DFT results

At the DFT-r2SCAN level, Sc$_2$RhIr$_{11}$Sn$_2$B$_2$ (Pmm2) shows a compression modulus of 269 GPa.
According to DFT-r2SCAN, BaMgMoO5 (C2/m) has a total magnetic moment per atom of 0.00 μB/atom.
At the DFT-HSE06 level, Na$_4$MgWO$_6$ (C2) shows a calculated energy band gap of 5.08 eV.
At the r2SCAN+U+rVV10 level, MnF$_2$ (Pa$\bar{3}$) shows a maximum magnetic moment on an individual atom of 4.28 Bohr magnetons, a saturation magnetisation μ_0M_s of 0.00 T and a FM stabilisation energy against the most favourable competing order of -15 meV per magnetic atom. As measured, MnF2 (rutile, P42/mnm) has an ordered moment of 4.98 μB (for Mn, extrapolated to 0 K).
According to r2SCAN+DMFT at 600 K with a fixed double counting, V$_4$MnFe$_2$ (P4/mmm) (double counting: fixed, bands: r2scan, kelvin: 600) has a DMFT magnetic-ion character of the band-edge states (lesser of the two edge values, 0 if there is no gap or a broad band defines it) of 0.00 %.
At the r2SCAN+rVV10 level, CoAl$_2$Se$_4$ (I$\bar{4}$2m) shows an atomic volume of 23.4 Å³ per atom.
At the DFT-r2SCAN level, Nb8Si (P4bm) shows a density of 8.09 g cm⁻³, a decomposition energy (negative if stable) of 78 meV per atom, an E$_{coh}$ per atom of 6.38 eV/atom and a density of states at the Fermi energy of 1.09 per eV per atom.
At the DFT-HSE06 level, ZnAl$_2$Se$_4$ (Imma) shows a calculated smallest direct band-gap energy E$_g$,dir of 0.53 eV. In the lab, ZnAl2Se4 (I-4) shows a band gap of 3.5 eV (single crystal, 298 K).
According to r2SCAN+rVV10, Bi$_2$NiS$_5$ (P$\bar{1}$) has a maximum magnetic moment on an individual atom of 1.05 Bohr magnetons, a saturation magnetisation μ_0M_s of 0.03 T and a magnitude of the spin polarisation P at the Fermi energy of 53 %.
At the r2SCAN+rVV10 level, HBO$_2$ (100) (P2$_1$2$_1$2$_1$) shows a valence band maximum below the vacuum level of 7.91 eV.
At the PET-MAD, harmonic, on a structure that the potential relaxed and DFT didn't level, Cu5Te2F (P-3m1) shows a lowest zone-center optical phonon frequency (MLIP, imaginary shown as negative) of -66 cm-1, a MLIP highest zone-center phonon frequency without the non-analytical correction of 490 cm-1, a MLIP-predicted frequency of the softest cell-doubling mode (negative for an unstable mode) of -63 cm-1, a MLIP minimum phonon frequency ω$_{min}$ (negative if imaginary, otherwise 0) of -66 cm-1 and a highest phonon frequency from a machine-learned interatomic potential of 494 cm-1.
According to DFT-r2SCAN, AlB3O6 (C2/c) has an atomic volume of 7.3 Å³ per atom.
At the DFT-r2SCAN level, ZrWN$_2$ (201) (C2/m) shows a specific surface energy of 1.86 J m⁻².
At the r2SCAN+rVV10 level, AgRuS$_3$ (Pnma) shows a total magnetic moment per atom of 0.00 μB/atom.
According to r2SCAN+U, a rhombohedral perovskite LaCrO₃(10-14) slab has a valence band maximum below the vacuum level of 5.24 eV.
At the DFT-r2SCAN level, FeNiAs$_2$ (101) (P2$_1$/m) shows a vacuum work function of 4.98 eV.